Computed values

| compound | space group | method | conduction-band density-of-states effective mass [m_0] | effective density of states in the conduction band at room temperature [cm^-3] | energy separation to the next conduction band of the same spin [eV] | effective mass (holes) [m_0] | valence band DOS mass [m_0] | Nv at room temperature [cm^-3] |
|---|---|---|---|---|---|---|---|---|
| triclinic CsPb2CrBr8 | P-1, no. 2 | r2SCAN+U+rVV10 | 8.8 | 6.6e+20 | 0.02 | 2.0 | 3.7 | 1.8e+20 |